Simulation summary

Q: What does r2SCAN+rVV10 give for the reaction NH3(g) → NH2* + H* (dissociative adsorption; NH2 goes to the In atom and H to the As atom) at two bonded surface atoms (bare In and bare As) on clean InAs (110) facet (1.57 nm² surface cell)?
A: The transition-state interatomic distance of the N–In bond made in the reaction is 2.10 Å, the transition-state interatomic distance of the H–As bond made in the reaction is 1.65 Å, the TS bond length of the N–H bond that is cleaved is 1.65 Å and the lower bound on the size of the imaginary frequency along the reaction coordinate at the TS is 557 cm^-1.